{"compound": "ScBiSb2Se6", "system": "neutral vacant Se site (VSe) (site 6 of 6) in a sheet, 20-atom simulation cell", "method": "hybrid DFT (HSE06)", "remark": "doubtful", "electron affinity χ [eV]": 4.22}
{"compound": "orthorhombic lead chloride", "system": "(001) slab, 19.9-Å-thick slab", "method": "TASK", "electron affinity χ [eV]": 3.16}
{"compound": "MnAs2F12", "space_group": "P-1", "system": "sheet, 2 layers", "method": "r2SCAN+rVV10", "electron affinity χ [eV]": 5.32}
{"compound": "CsKO", "space_group": "C2/m, #12", "system": "(001) slab, 6.8-Å-thick slab", "method": "HISS+SOC", "electron affinity χ [eV]": 0.92}
{"compound": "MgSc2SnO6", "space_group": "P-3m1, #164", "system": "(10-10) slab, 5.8-Å-thick slab", "method": "r2SCAN+D3(BJ)-ATM", "electron affinity χ [eV]": 3.75}
{"compound": "Cu2MoSe4", "space_group": "I-42m, #121", "system": "nanosheet, 2L", "method": "optB86b-vdW", "electron affinity χ [eV]": 4.43}
{"compound": "ordered K0.5Na0.5CuTe", "space_group": "P-3m1, #164", "system": "(11-20) slab, 11.0-Å-thick slab", "method": "DFT (r2SCAN)", "electron affinity χ [eV]": 2.58}
{"compound": "ordered Mg0.5Cd0.25Zn0.25O", "space_group": "P3m1, #156", "system": "(11-20) slab, 8.3-Å-thick slab", "method": "hybrid DFT (HSE06)", "electron affinity χ [eV]": 3.45}